crystal; symmetry; system; method; remark; result
TaVGe; P-62m, hexagonal; Sn dopant on a vanadium site, 1/9 substitution; r2SCAN; -; "N(E) within ~0.4 eV of EF 0.502 states/eV per atom; DOS spin polarization near EF -11.24 %; total spin moment per cell 8.153 μB; maximum atom-resolved spin moment 1.397 μB"
Mg2CrFeAl2O8; Imm2, orthorhombic; -; PBEsol; not the ground state; Cr–neighbour distance averaged over the 4 closest atoms 1.888 Å